BaSr7Ca5 (space group Imm2) was studied in r²SCAN, where its Ba 5d contribution to N(E_F) in states per eV per Ba atom equals 0.70, its Sr 4d contribution to N(E_F) in states per eV per Sr atom equals 0.87 and its Ca 3d contribution to N(E_F) in states per eV per Ca atom equals 0.56.
Within r²SCAN, Co3FeS4 (space group P-43m, #215) is found to have a Co 3d contribution to N(E_F) in states per eV per Co atom of 0.75, a Fe 3d contribution to N(E_F) in states per eV per Fe atom of 0.085 and a S 3p contribution to N(E_F) in states per eV per S atom of 0.079.